{"formula": "ordered W0.75Mo0.25Se2", "sg": "No. 187", "case": "-1.2% biaxial strain in the (0001) plane", "xc": "r2SCAN+rVV10", "softest optical mode frequency at q = 0 (negative if unstable) [cm-1]": 15.42}
{"formula": "WZnAl2", "sg": "I-4m2", "case": "at 15 GPa", "xc": "MS2", "average volume per atom [A^3/atom]": 13.3}
{"formula": "MnAl", "sg": "P4/mmm", "case": "at 5 GPa", "xc": "HISS", "calculated E_gap [eV]": 0.00}
{"formula": "Cd3 S4 Se2 Sn3", "sg": "No. 156", "case": "on the lattice of Pb3Sn3S4Se2", "xc": "DFT (r2SCAN)", "calculated smallest direct gap [eV]": 0.757}
{"formula": "Li3Cl2At", "sg": "Imm2", "xc": "DFT (PBEsol)", "average volume per atom [A^3/atom]": 24.3}
{"formula": "Ag1 C1 F1 O3 Sr1", "sg": "No. 187", "xc": "SevenNet-l3i5 (machine-learned potential)", "formation energy per atom [eV/atom]": -1.88}
{"formula": "As1 Ga3 P1 Sb1", "sg": "No. 20", "xc": "DFT (PBEsol)", "softest optical mode frequency at q = 0 (negative if unstable) [cm-1]": 61.38, "average κ_L at 300 K [W m⁻¹ K⁻¹]": 18.31, "isotopically pure lattice thermal conductivity κ_pure at 300 K, averaged over x, y and z [W m⁻¹ K⁻¹]": 18.68}
{"formula": "Ga1 Ge2 Mg1 Y1", "sg": "No. 156", "xc": "DFT (PBEsol)", "remark": "doubtful", "unscreened plasma frequency along c [eV]": 2.278}